[DFT-PBE] InSbSe2Te, sheet (remark: doubtful): ionization potential = 5.61 eV
[DFT-PBEsol] Sb2SeTe2, sheet, +0.5% uniaxial strain along a shortest lattice vector (remark: doubtful): ionization potential = 5.48 eV
[DFT-PBEsol] Sn3PbS2Se2, sheet (remark: doubtful): ionization potential = 4.45 eV
[HSE06@PBE] ordered SiAs0.5P0.5, nanosheet, -2% biaxial strain in its plane: ionization potential = 5.86 eV
[DFT-PBE] zirconium tin sulfide (ZrSn2S6), nanosheet, +0.5% biaxial strain in its plane: ionization potential = 6.68 eV
[DFT-PBEsol] GeSe, nanosheet, +3% biaxial strain in its plane: ionization potential = 4.75 eV
[LDA+U] AuCuO4F2, nanosheet: ionization potential = 7.45 eV
[r2SCAN+D3(BJ)] Sb2STe2, nanosheet, +1.5% biaxial strain in its plane (remark: doubtful): ionization potential = 5.07 eV